Simulation summary

According to DFT (LDA), Ag3AsS3 (silver thioarsenite) (R3c) has an average electron effective mass of 0.45 m_e.